Calculated properties

* Cu2WV [Cmmm, orthorhombic], lattice fixed to that of VWIr2: DFT-r2SCAN electron-phonon resistivity at 300 K 38.6 μΩ cm
* AlZnSc2 [Fm-3m, cubic]: DFT-PBEsol electron-phonon resistivity at 300 K 22.4 μΩ cm
* BaPtSn2 [R-3m]: DFT-r2SCAN electron-phonon resistivity at 300 K 22.9 μΩ cm
* Ti2Mo3WC3 [P3m1]: DFT-r2SCAN electron-phonon resistivity at 300 K 23.8 μΩ cm
* GaNb2C MAX phase: DFT-r2SCAN electron-phonon resistivity at 300 K 23.8 μΩ cm
* TaGa [Cmcm]: DFT-PBEsol electron-phonon resistivity at 300 K 19.9 μΩ cm
* VNbC2 [P-6m2], on the lattice of TaNbC2: DFT-PBEsol electron-phonon resistivity at 300 K 33.2 μΩ cm
* TiAl3-type Ga3Nb, uniaxial [001] strain of +1.6%, laterally clamped: DFT-r2SCAN (remark: doubtful) electron-phonon resistivity at 300 K 26.6 μΩ cm
* Zn2SrBa2 [P-3m1, trigonal]: DFT-PBEsol electron-phonon resistivity at 300 K 121.7 μΩ cm
* SrScIn [P4/nmm]: DFT-PBEsol (remark: doubtful) electron-phonon resistivity at 300 K 88.1 μΩ cm
* AlCu2Y [R-3m, rhombohedral]: DFT-r2SCAN electron-phonon resistivity at 300 K 12.8 μΩ cm
* Hf3CN2 [P-62m]: DFT-PBEsol (remark: doubtful) electron-phonon resistivity at 300 K 71.2 μΩ cm
* Cu2NiCa [R3m, rhombohedral]: DFT-PBEsol electron-phonon resistivity at 300 K 6.2 μΩ cm
* ScNiCuZn [F-43m]: DFT-r2SCAN electron-phonon resistivity at 300 K 21.6 μΩ cm
* SnGaNi [F-43m, cubic]: DFT-r2SCAN electron-phonon resistivity at 300 K 7.1 μΩ cm
* TiZr4HfN6 [P4mm, tetragonal]: DFT-PBEsol electron-phonon resistivity at 300 K 20.6 μΩ cm